HfZrO4 (space group P21), interstitial Fe, an ordered alloy; HSE06 (remark: a lower state may be missing; this method missed its lab check on levels); emission width at 300 K (hole capture at charge +1) 0.63 eV
amorphous HfO2 with 6.7 F per nm², band of the antisymmetric Hf-O stretch of O bonded to three Hf (mixed with the Hf-F stretch of F bonded to Hf; one mode per cell), 1.2 nm² cell; PBEsol (remark: such values missed their lab check in r2SCAN+rVV10; one small patch, and a learned potential made the glass); harmonic wavenumber 680 cm-1
rearranged form of amorphous SiO2 with F, one impact of a neutral 25 eV Xe atom, incident along the normal, aimed at a point 0.1 Å from the highest Si atom, on a line that passes 0.89 Å from F 0.8 Å above the top and 0.10 Å from Si 0.4 Å below the top, slab at 0 K, depths below the host's highest atom, negative above it; r²SCAN molecular dynamics (remark: the total energy wasn't well conserved; one trajectory, not a mean; a learned potential made the glass); kinetic energy of the slab (at 101.4 fs) 11.08 eV; kinetic energy of the slab (at 184 fs) 8.00 eV; kinetic energy of the slab (at 267.2 fs) 6.69 eV; kinetic energy of the slab (at 392.2 fs) 5.97 eV; kinetic energy of the slab (at 472.9 fs) 5.62 eV; kinetic energy of the slab (at 513.7 fs) 5.13 eV
dissociation of [Fe(C3H4N2)2(H2O)4]³⁺ into [Fe(C3H4N2)2(OH)(H2O)3]²⁺ and H⁺ in water, ligand, in any protonation state: pyrazole; ωB97M-V/C-PCM//B3LYP-D4 with no outer waters and a literature proton hydration energy (remark: the same calculation in ωB97M-V/SMD missed its lab check); pKa at 25 °C -12.6
wurtzite aluminium nitride, Pd-on-Al substitution (Pd_{Al}), overall spin moment 3 μB when the defect charge is 0, 2 μB when it is -1; DD-r²SCAN (remark: such values missed their lab check); emission width at 0 K (electron capture at charge 0) 0.52 eV; emission width at 0 K (hole capture at charge -1) 0.49 eV
Si3H8* dissociating to SiH3SiHSiH3* + H* on Ni/Si-terminated NiSi(111) at 1.3 iPr-amd/nm², 1.54 nm² cell, iPr-amd: N,N'-diisopropylacetamidinate; optB88-vdW//rev-vdW-DF2 (remark: the same calculation in rev-vdW-DF2 missed its lab check on clean surfaces' barriers; an adsorbed state may be short-lived; only a state on top of the layer, and a chemisorbed one may have been missed; it may split as it lands; a lower path, on which other bonds change too, may exist); activation barrier from the adsorbed reactant 0.56 eV
[Cu(C6H12NO4)(H2O)2]+ in water, distorted octahedral, doublet, ligand bound by 2 alcohol OH, 1 amine N and 1 carboxyl O, protonated at coordinated alcohol O ×2; ligand, in any protonation state: bicinate; B3LYP-D4/C-PCM with no outer waters; highest harmonic wavenumber 3821 cm-1
amorphous In-Ga-Zn oxide (In:Ga:Zn = 5:1:3), In atom (neighbours O at 2.12, 2.18, 2.19, 2.22, 2.29 and 2.54 Å; nearest metal Zn at 3.01 Å; 6.35 Å from the defect) at an O vacancy holding one H (charge 0; as H on metal; the missing O was bonded to 1 Ga and 2 Zn; nearest metals Zn at 1.6 Å, Zn at 2.0 Å, Ga at 2.3 Å, In at 3.1 Å and Ga at 3.4 Å); HSE06 on r²SCAN geometries (remark: a learned potential made the glass; it may ionize in a larger cell; this form is never the stable one in HSE06); net s spin on the atom (in its PAW sphere) 0.003 electrons; net p spin on the atom (in its PAW sphere) 0.001 electrons; net d spin on the atom (in its PAW sphere) 0.000 electrons
wurtzite gallium mononitride, B–O defect pair (B_{Ga}–O_{N}), charge +1, Cs symmetry, local vibrational mode: the 3rd highest of 10, mostly of atoms other than the defect's B and O; RPBE at r²SCAN's lattice; harmonic wavenumber 801 cm-1
cleavage of Si2H6* into SiH3SiH2* + H* on a CoSi2(111) slab terminated by Si and pre-covered by 5.4 SiCl per nm², slab area 1.12 × 10⁻¹⁴ cm² per cell; harmonic transition-state theory on optB88-vdW//rev-vdW-DF2 (remark: the same calculation in rev-vdW-DF2 missed its lab check on clean surfaces' barriers; an adsorbed state may be short-lived); log10 of the backward rate constant in s⁻¹ (300 °C, per site at unit coverages) 2.8
bond-breaking step HCOOH* → COOH* + hydrogen adatom on rhodium (211) with a preadsorbed CH2CHCH2 density of 2.8 nm⁻², slab area 1.07 × 10⁻¹⁴ cm² per cell; r²SCAN+rVV10//rev-vdW-DF2 (remark: not checked against measurements; the slab's lower magnetic state isn't used); reaction energy (each species adsorbed separately) -0.80 eV
MgAl2O4 spinel (space group Fd-3m), Ce on Mg's site; HSE06; distance from the Ce atom to its nearest neighbour, O (charge +2) 2.05 Å; displacement of the Ce atom from the lattice site (charge +2) 0.00 Å; distance from the Ce atom to its nearest neighbour, O (charge +1) 2.13 Å; displacement of the Ce atom from the lattice site (charge +1) 0.01 Å; distance from the Ce atom to its nearest neighbour, O (charge 0) 2.16 Å; displacement of the Ce atom from the lattice site (charge 0) 0.00 Å
diamond (carbon), Be–H defect pair (Be_{C}–H_{i}), charge -1, atom: C with 3 C at 1.51 Å and 1 Be at 1.59 Å, 1.6 Å from the defect; PBEsol ΔSCF on r²SCAN geometries (remark: such values missed their lab check; one k-point can split like atoms by about 0.3 eV); core-level C 1s binding-energy shift (relative to the perfect crystal) -3.06 eV
amorphous oxide of Ga and Zn in the atomic ratio 1:5, O atom (bonded to 1 Ga and 2 Zn; 2.73 Å from the defect) at interstitial H (charge -1; as H on metal; nearest metals Zn at 1.6 Å, Zn at 1.7 Å, Zn at 2.5 Å, Zn at 3.0 Å and Ga at 3.0 Å); HSE06 on r²SCAN geometries (remark: such values missed their lab check; a learned potential made the glass; usually not the lowest form at this charge; includes a lasting rearrangement of the glass); quadrupole coupling C_Q of ¹⁷O 4.82 MHz
hexagonal dipalladium silicide (space group No. 189), Fe2P structure, under uniaxial tensile stress along [10-10]; r²SCAN; transverse strain (along [-12-10], at 1% tensile strain) -0.3 %; transverse strain (along [-12-10], at 2.5% tensile strain) -0.7 %
transition state of the gas-phase ligand exchange Cu(acac)2 + Al(C2H5)3 → Cu(C2H5)(acac) + Al(C2H5)2(acac), doublet path, step 1 of 2; acac: acetylacetonate; ωB97X-D3(BJ); Al-O distance (bond that the reaction forms) 2.01 Å; Al-O Mayer bond order (bond that the reaction forms) 0.38